Computed values

formula  symmetry  theory  result
Sc2PdB6  Pbam  r2SCAN  minimum B–B interatomic distance 1.70 Å; dNN(Pd–B) 2.30 Å; dNN(Sc–B) 2.49 Å
KHg2InBr8  P-1  r²SCAN+rVV10  modulus of the indium nuclear quadrupole coupling e²Qq/h 203 MHz; maximum indium nuclear quadrupole resonance (NQR) frequency 33.8 MHz
KZn(HPO4)(H2PO4)·H2O  P-1  r2SCAN  mean Bader effective charge QB of K 0.91 e; mean Bader effective charge QB of Zn 1.41 e; mean Bader effective charge QB of H 0.65 e; mean Bader effective charge QB of P 3.88 e; mean Bader effective charge QB of O -1.48 e
Ti4RuIr3  Fmmm  r2SCAN  ε2^inter(3 eV) 27; ε2^inter(5 eV) 15
La4SiTeSe2  P2/m  r²SCAN+rVV10  C11 109 GPa; C12 35.1 GPa; C13 50.3 GPa; C22 114 GPa; C23 52.2 GPa; C33 96.2 GPa
Sr2GeAs2  P21/c  r²SCAN+rVV10  distance to the convex hull 23 meV atom⁻¹; cohesive energy per atom 3.87 eV per atom; theoretical density 4.82 g/cm3
BaAs2O6  P6_3/mcm  r2SCAN  valence-band hole effective mass within the ab plane 4.0 m0; mh* (∥ c) 2.6 m0
La2MgZn4In3  P-4m2  r2SCAN  ΔHf -0.5 eV per atom